{"compound": "ordered In0.75Ga0.25Te0.5Se0.25S0.25", "space_group": "No. 156", "system": "(3,3) superlattice", "method": "r²SCAN+D3(BJ)", "ΔEf [eV per atom]": -0.50}
{"compound": "SSeW", "system": "sheet, bilayer, 180° twist, S on top of W", "method": "HSE06@PBE", "theoretical bandgap [eV]": 1.52}
{"compound": "Cu3Te2", "space_group": "P4mm", "method": "DFT-PBEsol", "V/N [Å³/atom]": 18.8}
{"compound": "Ba2Sr2TeSe3", "space_group": "P4mm", "system": "2 + 2 superlattice", "method": "DFT-PBE", "ρ_calc [g cm⁻³]": 4.674, "mean nearest-neighbor separation [Å]": 3.225, "lattice parameter along the a axis [Å]": 6.623, "cell parameter along the c axis [Å]": 13.19, "average distance between Ba and its 6 nearest neighbours [Å]": 3.336, "average distance between Sr and its 6 nearest neighbours [Å]": 3.278}
{"compound": "BiSSbTe2", "system": "sheet, bilayer, 0° twist, Te atop S", "method": "r²SCAN+D3(BJ)", "theoretical bandgap [eV]": 0.51}
{"compound": "ordered LuAuSn0.5Ge0.5", "space_group": "No. 156", "system": "(1,1) superlattice", "method": "PET-OMAD-S (machine-learned potential)", "B0 [GPa]": 91}
{"compound": "ordered Ba0.5Sr0.5TiO3", "space_group": "No. 25", "system": "(2,2) superlattice", "method": "DFT-PBE", "ρ_calc [g cm⁻³]": 5.418, "mean nearest-neighbor separation [Å]": 2.074, "lattice parameter along the a axis [Å]": 3.956, "unit cell dimension b [Å]": 15.82, "cell parameter along the c axis [Å]": 4.079, "average distance between Ba and its 12 nearest neighbours [Å]": 2.852}
{"compound": "I2Pb", "system": "sheet, bilayer, 180° twist, I on top of I", "method": "DFT (LDA)", "binding energy per unit area between the two layers [J/m²]": 0.062}
{"compound": "ordered Cd0.25Hg0.25Zn0.5S0.5Se0.5", "space_group": "No. 156", "system": "(1,1) superlattice", "method": "Stillinger-Weber (force field)", "B0 [GPa]": 69}
{"compound": "PbSe", "system": "sheet, bilayer, 0° twist, Pb atop Se", "method": "rVV10", "remark": "doubtful", "ionization potential (IP) [eV]": 6.33}
{"compound": "LaNb2O8Sc", "space_group": "No. 8", "method": "SevenNet-l3i5 (machine-learned potential)", "B0 [GPa]": 79}
{"compound": "EuGe2In2", "space_group": "No. 99", "method": "PET-OMat-S (machine-learned potential)", "second-order elastic constant C44 [GPa]": 11.95, "maximum zone-centre phonon frequency ω_max of the modelled cell [cm^-1]": 205.4}
{"compound": "GeSSe", "system": "sheet, bilayer, 180° twist, Se on top of S", "method": "PBE+D3(BJ)", "remark": "doubtful", "work function Φ [eV]": 5.91}
{"compound": "ordered Mg0.5Cd0.5O", "space_group": "No. 115", "method": "DFT-PBEsol", "hole effective mass (harmonic mean over directions) [m0]": 0.596, "arithmetic mean of the Voigt and Reuss shear moduli [GPa]": 28.63, "VRH Young's modulus [GPa]": 79.17, "second-order elastic constant C11 [GPa]": 166.5, "second-order elastic constant C12 [GPa]": 64.35, "second-order elastic constant C13 [GPa]": 103.9}
{"compound": "ordered Hg0.5Zn0.5Se0.5S0.5", "space_group": "No. 160", "system": "(1,1) superlattice", "method": "MS2", "remark": "doubtful: it includes the strain energy of another functional's geometry", "ΔEf [eV per atom]": -0.40}
{"compound": "ordered MnSb0.5As0.5", "space_group": "No. 164", "system": "(2,2) superlattice", "method": "MACE-MPA-0 (machine-learned potential)", "B0 [GPa]": 63}